PdTa2Te6 [C2/m], two-dimensional (2D) nanosheet, 2-layer stack by HSE -> DOS near EF (about ±0.2 eV) 0.154 states/eV per atom
Fe7Ga3 [C2/m] by OFR2 -> DOS near EF (about ±0.2 eV) 0.446 states/eV per atom, spin polarisation near the Fermi level -31.96 %, highest spin magnetic moment among all atomic sites 2.442 μ_B
VSnO4 [I41md], (110) facet, t_film = 9.2 Å by r²SCAN -> DOS near EF (about ±0.2 eV) 0.171 states/eV per atom, spin polarisation near the Fermi level 99.11 %, highest spin magnetic moment among all atomic sites 1.168 μ_B
V4Mo5 [C2/m] by HSE -> DOS near EF (about ±0.2 eV) 0.517 states/eV per atom
NbRuNiAl [F-43m], (110) surface, 10.7 Å film by DFT-LDA -> DOS near EF (about ±0.2 eV) 0.912 states/eV per atom
Ca2Ir2Ga [Immm] by TM -> DOS near EF (about ±0.2 eV) 0.450 states/eV per atom
PtAu5 [Cmmm], (010) facet, t_film = 17.9 Å by r2SCAN+SOC (remark: doubtful: the k-mesh, or the interpolation on it, may be too coarse) -> DOS near EF (about ±0.2 eV) 0.313 states/eV per atom
Zr4C2TeSe [P-6m2], (11-20) surface, 3.5 Å film by HSE -> DOS near EF (about ±0.2 eV) 0.587 states/eV per atom
Ca6Zn5Ga [Cmmm], (010) surface, 7.6 Å film by GGA-PBEsol (remark: doubtful) -> DOS near EF (about ±0.2 eV) 0.863 states/eV per atom
CaFeCoC2 [I-4m2], (100) facet, t_film = 10.2 Å by r2SCAN+rVV10 -> DOS near EF (about ±0.2 eV) 0.464 states/eV per atom
Zr2RhAu6 [C2/m], (001) surface, 6.2 Å film by r²SCAN (remark: doubtful) -> DOS near EF (about ±0.2 eV) 0.701 states/eV per atom
Ti3TaNb, (110) thin film, film thickness ~10 Å, plane indexed on the ordered lattice, Sc replacing the outermost Nb atoms by r²SCAN -> DOS near EF (about ±0.2 eV) 1.475 states/eV per atom